r2SCAN+rVV10 run on Cl6NbTl2V in P-3m1, #164 finished: max. atomic moment = 2.25 μB, magnetization = 0.00 T, magnetic energy difference ΔE = E_other − EFM (lowest-energy other order) = -245 meV per magnetic atom
r2SCAN run on Al2Pd2U in P4/nmm, #129 finished: max. atomic moment = 2.64 μB, magnetization = 0.00 T, abs((N_↑ − N_↓)/(N_↑ + N_↓)) at EF = 0.0 %, magnetic energy difference ΔE = E_other − EFM (lowest-energy other order) = -82 meV per magnetic atom
r2SCAN run on rock-salt europium monoselenide finished: max. atomic moment = 6.84 μB, magnetization = 1.42 T, abs((N_↑ − N_↓)/(N_↑ + N_↓)) at EF = 98 %, magnetic energy difference ΔE = E_other − EFM (lowest-energy other order) = 20 meV per magnetic atom; vs expt.: ordered moment 6.96 μB (NaCl type, for Eu, extrapolated to 0 K), saturation magnetisation 1.32 T
r2SCAN+U run on CoFe3Li4O8 in Pm, #6 finished: max. atomic moment = 3.72 μB, magnetization = 0.07 T, magnetic energy difference ΔE = E_other − EFM (lowest-energy other order) = -230 meV per magnetic atom
r2SCAN run on Ba2BiCoO6 in C2/m, #12 finished: max. atomic moment = 2.79 μB, magnetization = 0.00 T
r2SCAN+rVV10 run on KVBr3 in Pnma finished: max. atomic moment = 2.48 μB, magnetization = 0.00 T, magnetic energy difference ΔE = E_other − EFM (lowest-energy other order) = -100 meV per magnetic atom
r2SCAN+rVV10 run on MoS4V in P-6m2, #187 (remark: the magnetic order is undecided) finished: max. atomic moment = 0.90 μB, magnetization = 0.10 T, abs((N_↑ − N_↓)/(N_↑ + N_↓)) at EF = 56 %, magnetic energy difference ΔE = E_other − EFM (lowest-energy other order) = 0.0 meV per magnetic atom
r2SCAN run on nickel rhodite in Imma, #74 finished: max. atomic moment = 1.52 μB, magnetization = 0.00 T, magnetic energy difference ΔE = E_other − EFM (lowest-energy other order) = -9 meV per magnetic atom